At the HSE06 level, tetragonal NaAlTe2 [I4/mcm] shows a computed Eg^dir of 2.06 eV and a computed Eg (with SOC) of 1.96 eV.
According to HSE06 with spin-orbit coupling, rhombohedral ZnBe4PoTe4 [R3m] has a difference between the direct and fundamental band gaps (HSE06+SOC) of 0.71 eV and a HSE06 band gap reduction due to spin-orbit coupling of 0.85 eV.
At the r²SCAN level, K2Sr2NiAs2S2 [Cmcm] shows a magnetic moment of 0.00 μ_B/atom.
At the r²SCAN+rVV10 level, a (100) slab of cubic Ge(SO3)(SeO3) [P213] shows a specific surface energy of 0.93 J/m2.
At the r²SCAN level, β-NbPd3 shows a modulus of rigidity of 85 GPa and a Young modulus of 224 GPa.
At the r²SCAN+rVV10 level, rhombohedral Cd3B2S6 [R-3] shows a mass per unit volume of 3.77 g/cc, an energy relative to the most stable decomposition products of 184 meV per atom and a crystal binding energy relative to isolated atoms of 3.65 eV per atom.
According to r²SCAN+rVV10, tetragonal Cd2TeI2 [I-4m2] has a mass per unit volume of 5.21 g/cc, an energy relative to the most stable decomposition products of 25 meV per atom and a crystal binding energy relative to isolated atoms of 2.22 eV per atom.
According to r²SCAN+U, triclinic Ti5W4O12(PO4)7 [P1] (remark: the magnetic order is undecided) has a magnetic moment of 0.02 μ_B/atom.